[GGA-PBE] barium selenide in Fm-3m, cubic, at the lattice parameters of BaTe: Poisson's ratio (Hill average) = 0.156, longitudinal speed of sound in a polycrystal = 2.822 km/s, transverse speed of sound in a polycrystal = 1.801 km/s, elastic Debye temperature = 166.9 K
[PBE0@PBE] ordered GaTe0.5Se0.25S0.25, isolated sheet: calculated band gap = 2.43 eV
[r²SCAN+rVV10] aluminum nitride, isolated sheet, ε_biax = +1.6% in plane: energy relative to the unstrained cell = 14.21 meV/atom, mean in-plane stress, positive in tension = 3.343 N/m
[GGA-PBEsol] lutetium niobate in P-4m2, tetragonal (remark: doubtful): mean electron mass = 0.59 m_e
[GGA-PBEsol] Ba2S3 in I41md: static permittivity = 14.3
[r2SCAN meta-GGA] spinel V3O4 (remark: not the ground state): density of states within about 0.4 eV of the Fermi level = 0.497 states/eV per atom, spin polarisation near the Fermi level = 88.65 %, largest spin moment on one atom = 2.153 μB
[r2SCAN meta-GGA] MnCo6Pt in P4/mmm, tetragonal: density of states within about 0.2 eV of the Fermi level = 0.820 states/eV per atom, spin polarisation near the Fermi level = -63.06 %, largest spin moment on one atom = 3.257 μB
[r2SCAN meta-GGA] Ru2Cu3Al5 in P4/mmm, tetragonal: energy of formation = -0.47 eV/atom